DFT results

crystal  symmetry  system  functional  remark  result
the gas-phase abstraction SiH3CH3 + Br → SiH2CH3 + HBr  -  -  collision-limit rate theory on ωB97M-V//ωB97X-D3(BJ)  no saddle was found, and the real rate may be far lower  common logarithm of an upper bound on the second-order rate coefficient in cm³ molecule⁻¹ s⁻¹ at 100 °C in the infinite-pressure limit -12.1; common logarithm of an upper bound on the second-order rate coefficient in cm³ molecule⁻¹ s⁻¹ at 200 °C in the infinite-pressure limit -11.1; common logarithm of an upper bound on the second-order rate coefficient in cm³ molecule⁻¹ s⁻¹ at 300 °C in the infinite-pressure limit -10.4; common logarithm of an upper bound on the second-order rate coefficient in cm³ molecule⁻¹ s⁻¹ at 400 °C in the infinite-pressure limit -10.0
entrance-channel complex of the protolysis TiCl₄(g) + (CH₃)₃CNH₂(g) → Ti((CH₃)₃CNH)Cl₃(g) + HCl(g)  -  singlet  ωB97X-D3(BJ)  -  entropy change from the isolated reactants at 298 K and 1 bar -163.0 J/(mol K); Σq_Hirshfeld (atoms of reactant 1) -0.22 e
a-InGaZnO₄ (low density, 5.53 g/cc)  -  O atom (neighbours Ga at 1.82 Å (which has 4 O), Zn at 1.99 Å (5 O), In at 2.09 Å (5 O); 2.48 Å from the defect) at an O vacancy holding one H (charge +1; as H on metal; the missing O was bonded to 1 In and 2 Ga; nearest metals Ga at 1.7 Å, In at 2.2 Å, Ga at 2.5 Å, Zn at 3.0 Å and Ga at 3.5 Å)  LAK on r2SCAN geometries  such values missed their lab check; a learned potential made the glass  oxygen-17 quadrupolar coupling C_Q 5.01 MHz; quadrupolar asymmetry 0.51
the aqueous cleavage of the Si-O bond of Si(OH)F2-OSiH3 (a cluster model of SiO2) by acetic acid  -  3 further explicit waters, etchant at 1 mol/L, an alternative to the lowest path found, associative path  ωB97M-V/SMD//B3LYP-D4  this method missed its lab check  largest free energy barrier at 25 °C measured from the reactants or any preceding minimum 74.0 kJ/mol
the gas-phase reaction Zr(OEt)4 + NH3 → Zr(NH2)(OEt)3 + EtOH  -  -  transition-state theory on r2SCAN-D4//PBE0-D3(BJ)  not checked against measurements; the saddle lies below the separated products; the barrier from the reactants' complex may be much higher  lg(k′/s⁻¹) at 200 °C and 100 Pa coreactant partial pressure, pseudo-first-order -1.3; lg(k′/s⁻¹) at 300 °C and 100 Pa coreactant partial pressure, pseudo-first-order -0.6; lg(k′/s⁻¹) at 400 °C and 100 Pa coreactant partial pressure, pseudo-first-order -0.2
the gas-phase oxidative addition RhCl(CO) + HCl → RhHCl2(CO)  -  -  ωB97X-D3(BJ)  -  internuclear distance R(Cl-H) of the ruptured bond in the reaction product 2.76 Å; Mayer's bond order for the ruptured chlorine-hydrogen bond in the reaction product 0.00; d(Rh–Cl) of the new bond in the product 2.25 Å; Mayer bond order of the new Rh-Cl bond in the product 0.93; d(Rh–H) of the new bond in the product 1.49 Å; Mayer bond order of the new Rh-H bond in the product 0.90
Si(100)(2×1) with two Cl atoms per dimer (one on each Si)  -  etch step Cl2(g) → Cl (on the site's neighbour Si) + Cl (on the site's own Si), with the surface's Si-Si parted (the first reaction of Cl2 near the Si-O back bond of (*O)(*Si)(*SiCl)SiCl; O inserted in one of its back bonds), 1.18 nm² cell  RPBE//r2SCAN+rVV10  not checked against measurements  energy change on adsorption of the intact reactant (negative if bound) 0.12 eV; E_rxn (product minus isolated reactants) -0.78 eV
BHOC(CF₃)(CHC(CF₃)(O))* → hfac* + BH* on Ir(111)  -  hfac: hexafluoroacetylacetonate  RPBE//rev-vdW-DF2  -  barrier height from the adsorbed reactant to the transition state 1.00 eV
w-GaN:B with B at 2.08% of cation sites  -  stress-free, one quasi-random Ga47BN48 cell, uniform polarization reversal through the layered hexagonal structure  LDA  not checked against measurements  activation barrier for ferroelectric switching 480.4 meV per formula unit; ΔE between final and initial polarization states, E_final − E_initial, with dopants kept on their original sites 0.0 meV per formula unit
breakdown of Rh(CH₂CHCH₂)₃ already adsorbed on rhodium (111) into Rh(CH₂CHCH₂)₂* and CH₂CHCH₂*  -  -  harmonic transition-state theory on optB88-vdW//rev-vdW-DF2  the same calculation in rev-vdW-DF2 missed its lab check on barriers; it probably has a faster way to split; the saddle is mainly another motion than the bond's breaking  log10 k_fwd (s⁻¹) at 200 °C 8.5; log10 k_fwd (s⁻¹) at 300 °C 9.3; log10 k_fwd (s⁻¹) at 400 °C 9.8; log10 of the reverse rate constant in s⁻¹ at 300 °C, per site at unit coverages -13.1; common logarithm of the reaction probability per molecule striking the surface from the gas at 300 °C 0.0
GaN  P63mc  Se on N's site at the perfect basal screw dislocation, Burgers vector 1/3⟨11-20⟩, line along ⟨11-20⟩, core structure: shuffle set, in the middle of a six-membered ring, one defect per 12.7 Å of line  r²SCAN  -  distance between Se and its closest neighboring atom at the core, charge +1 2.37 Å; Löwdin charge on Se at the dislocation core in charge state +1 -0.02 e; core-centre distance of the minimum-energy site, charge +1 1.4 Å; excess Voronoi volume of its most stable site in the clean dislocation core, for charge state +1 3.2 %
amorphous 1:2:1 indium-gallium-zinc oxide  -  In atom (bonded to 6 O at 2.08 to 2.48 Å), defect-free, quenched sample 4  r²SCAN  such values missed their lab check, which had only other elements; a learned potential made the glass  C_Q (e²qQ/h) of ¹¹⁵In 215 MHz; quadrupolar asymmetry 0.75